Computed values

Crystal, Space group, System, Method, E_f [eV]
Cu2 Hf1 Se3, P21/m, "neutral Se monovacancy (V_{Se}) (next to 3 Cu and 1 Hf), 24-atom cell, from the pure elements", MACE-MPA-0+D3(BJ) (machine-learned potential), 3.14
SnGe5, Cm, "neutral Sn vacancy (site 1 of 2), 36-atom cell, Ge-rich", DFT-PBEsol, 2.28